With PBE+D3(BJ), we obtain for a sheet of LiPO2H2 (C2/m) (2 layers) a height between the outermost atoms of 11.22 Å and a mean spacing of the layers of 6.016 Å.
With PBE+D3(BJ), we obtain for a two-dimensional crystal of brucite (MgH2O2) (5-layer stack) a height between the outermost atoms of 22.40 Å and a mean spacing of the layers of 4.598 Å.
With PBEsol, we obtain for a neutral missing sulfur atom (V_S) in a sheet of AsSbSTe2 (35-atom simulation cell, biaxially strained in-plane by +1.5%) a height between the outermost atoms of 6.748 Å, a mean outward shift of the defect site's first shell of neighbours of -0.004 Å and a largest shift of a host atom of 0.187 Å.
Calculations on Cr substituting for W in a sheet of WSSe (25% Cr) with PBEsol (remark: doubtful) yield a height between the outermost atoms of 3.267 Å, a mean distance from the doped site to its 6 nearest neighbours of 2.379 Å and a change in area per atom of -1.598 %.